Calculated properties

We ran r2SCAN on a nickel interstitial (Niᵢ) in Fe₁₅Ir in Pm3̄m (remark: with the framework broken) and found that its Ni binding energy (one added atom) is -3.86 eV. We ran r2SCAN on interstitial Ni in Sc4ZrN5 in Immm and found that its Ni binding energy (one added atom) is -5.29 eV, its V(host + one Ni atom) − V(host) is 15.2 Å³ and its Ni-induced change in net cell magnetic moment (one atom added) is 0.00 μ_B. We ran r2SCAN on interstitial Ni in rutile SnO2 in P42/mnm (remark: may include the filling of a band) and found that its Ni binding energy (one added atom) is -3.11 eV. When a nickel interstitial (Niᵢ) in Sc₄HfN₅ in Immm is calculated with r2SCAN, the Ni binding energy (one added atom) is -5.49 eV, the V(host + one Ni atom) − V(host) is 13.9 Å³ and the Ni-induced change in net cell magnetic moment (one atom added) is 0.00 μ_B.